Formula  Symmetry  System  Theory  Remark  Result
rutile germania  P4_2/mnm, tetragonal  Ag_{i} defect, using elemental reference phases for the atomic chemical potentials  hybrid DFT (HSE06)  a lower state may be missing; not checked against measurements  ΔH_f (E_F = E_VBM + E_g/2) 6.71 eV; stable charge state q at midgap E_F 1 e; formation energy at the VBM for charge state +3 2.51 eV; formation energy at the VBM for charge state +2 3.18 eV; formation energy at the VBM for charge state +1 4.82 eV
cubic STO  Pm-3m, cubic  Re_{Ti} defect, using elemental reference phases for the atomic chemical potentials  rev-vdW-DF2 with HSE06 band edges  not checked against measurements  ΔH_f (E_F = E_VBM + E_g/2) 3.21 eV; stable charge state q at midgap E_F 3 e
rutile magnesium fluoride  P4_2/mnm, tetragonal  Rh_{Mg} defect, using elemental reference phases for the atomic chemical potentials  r2SCAN with HSE06 band edges  not checked against measurements  ΔH_f (E_F = E_VBM + E_g/2) 7.79 eV; stable charge state q at midgap E_F 0.00 e
zinc-blende ZnS  -  Cu_{Zn} defect, using elemental reference phases for the atomic chemical potentials  r2SCAN with HSE06 band edges  not checked against measurements  ΔH_f (E_F = E_VBM + E_g/2) 1.49 eV; stable charge state q at midgap E_F -1 e
α-TeO2  P41212  Mn on Te's site, in the growth that favours it most, with chemical potentials relative to the elements of -4.16 eV for Mn and -0.97 eV for Te  r2SCAN with HSE06 band edges  not checked against measurements  ΔH_f (E_F = E_VBM + E_g/2) 1.51 eV
Mg3CdTe4  P-43m  Y on Cd's site, an ordered alloy, with the pure elements as reservoirs  r2SCAN+rVV10 with HSE06 band edges  not checked against measurements  ΔH_f (E_F = E_VBM + E_g/2) -1.69 eV; stable charge state q at midgap E_F 1 e
Ge4SeS3  P-1, triclinic  Pd_{Ge} defect, ordered alloy, Wyckoff position 2i, coordination 2 S + 1 Se, d_avg = 2.48 Å, Δμ = 0 relative to the pure elements  r2SCAN+rVV10 with HSE06 band edges  not checked against measurements  ΔH_f (E_F = E_VBM + E_g/2) 0.39 eV; stable charge state q at midgap E_F -1 e
MgZn7Se8  F-43m, cubic  Mn_{Zn} defect, ordered alloy, 4b site with 4 Se nearest neighbors at an average distance of 2.47 Å, chemical potentials set to those of the pure elements  rev-vdW-DF2 with HSE06 band edges  not checked against measurements  ΔH_f (E_F = E_VBM + E_g/2) 0.61 eV; stable charge state q at midgap E_F 0.00 e
tetragonal BTO  P4mm, tetragonal  Pt_{i} defect, using elemental reference phases for the atomic chemical potentials  rev-vdW-DF2 with HSE06 band edges  the perfect host is probably unstable at 0 K; a lower state may be missing; not checked against measurements  ΔH_f (E_F = E_VBM + E_g/2) 3.60 eV; stable charge state q at midgap E_F 2 e
Si2CN4  Aea2  Mn on Si's site, with the pure elements as reservoirs  rev-vdW-DF2 with HSE06 band edges  not checked against measurements  ΔH_f (E_F = E_VBM + E_g/2) 3.23 eV; stable charge state q at midgap E_F -1 e
zinc-blende gallium antimonide  F-43m, cubic  Li_{Ga} defect, using elemental reference phases for the atomic chemical potentials  r2SCAN+rVV10 with HSE06 band edges  an unsure finite-size correction; not checked against measurements  ΔH_f (E_F = E_VBM + E_g/2) 0.37 eV; stable charge state q at midgap E_F -2 e
rhombohedral perovskite LAO  -  Er_{Al} defect, using elemental reference phases for the atomic chemical potentials  r2SCAN with HSE06 band edges  the guest's 4f shell is frozen; not checked against measurements  ΔH_f (E_F = E_VBM + E_g/2) 1.77 eV; stable charge state q at midgap E_F 0.00 e
Al2SbAs  P-4m2  B on Al's site, an ordered alloy, with the pure elements as reservoirs  r2SCAN+rVV10 with HSE06 band edges  not checked against measurements  ΔH_f (E_F = E_VBM + E_g/2) 2.13 eV; stable charge state q at midgap E_F 0.00 e
wurtzite cadmium sulphide  P6_3mc, hexagonal  Pt_{Cd} defect, using elemental reference phases for the atomic chemical potentials  r2SCAN+rVV10 with HSE06 band edges  not checked against measurements  ΔH_f (E_F = E_VBM + E_g/2) 3.02 eV; stable charge state q at midgap E_F 0.00 e
ordered inverse spinel zinc orthostannate  P4_122, tetragonal  In_{Sn} defect, using elemental reference phases for the atomic chemical potentials  r2SCAN with HSE06 band edges  not checked against measurements  ΔH_f (E_F = E_VBM + E_g/2) 1.66 eV; stable charge state q at midgap E_F -1 e
antimonselite (antimony triselenide)  -  N_{Se} defect, 4c Wyckoff site, 3 Sb neighbors at an average of 2.87 Å, chemical potentials referenced to the elemental phases (Δμ_i = 0)  r2SCAN+rVV10 with HSE06 band edges  not checked against measurements  ΔH_f (E_F = E_VBM + E_g/2) 2.01 eV; stable charge state q at midgap E_F -1 e
ferroelectric lithium niobate  -  Pd_{Nb} defect, using elemental reference phases for the atomic chemical potentials  rev-vdW-DF2 with HSE06 band edges  not checked against measurements  ΔH_f (E_F = E_VBM + E_g/2) 9.21 eV; stable charge state q at midgap E_F -1 e
2H-molybdenum ditelluride  -  Mg_{Mo} defect, using elemental reference phases for the atomic chemical potentials  rev-vdW-DF2 with HSE06 band edges  not checked against measurements  ΔH_f (E_F = E_VBM + E_g/2) 1.69 eV; stable charge state q at midgap E_F -1 e
rutile titanium dioxide  P4_2/mnm, tetragonal  Re_{Ti} defect, using elemental reference phases for the atomic chemical potentials  r2SCAN with HSE06 band edges  not checked against measurements  ΔH_f (E_F = E_VBM + E_g/2) 3.73 eV; stable charge state q at midgap E_F 3 e
stibnite Sb2S3  Pnma  Pb on Sb's site, on the 4c site with 6 S neighbours at a mean 2.84 Å, with the pure elements as reservoirs  rev-vdW-DF2 with HSE06 band edges  not checked against measurements  ΔH_f (E_F = E_VBM + E_g/2) -0.45 eV; stable charge state q at midgap E_F -1 e
PbZrO3  Pbam  interstitial Ru, with the pure elements as reservoirs  hybrid DFT (HSE06)  a lower state may be missing; a hybrid suits this metal reservoir poorly; not checked against measurements  ΔH_f (E_F = E_VBM + E_g/2) 1.95 eV; stable charge state q at midgap E_F 2 e; formation energy at the VBM for charge state +4 -4.70 eV; formation energy at the VBM for charge state +3 -3.49 eV; formation energy at the VBM for charge state +2 -1.98 eV; formation energy at the VBM for charge state +1 0.11 eV
Al8SbAs7  F-43m, cubic  Sn_{Al} defect, ordered alloy, 16e site, 4 As neighbours at a mean 2.48 Å, pure elements as reservoirs  hybrid DFT (HSE06)  not checked against measurements  ΔH_f (E_F = E_VBM + E_g/2) 1.21 eV; stable charge state q at midgap E_F 1 e; formation energy at the VBM for charge state +1 0.38 eV; formation energy at the VBM for charge state 0 2.00 eV
ScAl7N8  Cm, monoclinic  Mn_{i} defect, ordered compound, μ_i set to the pure elements  r2SCAN with HSE06 band edges  a lower state may be missing; not checked against measurements  ΔH_f (E_F = E_VBM + E_g/2) 4.44 eV; stable charge state q at midgap E_F 2 e
In3AlAs4  P-43m  Sr on In's site, an ordered alloy, with the pure elements as reservoirs  r2SCAN+rVV10 with HSE06 band edges  not checked against measurements  ΔH_f (E_F = E_VBM + E_g/2) 0.27 eV; stable charge state q at midgap E_F -1 e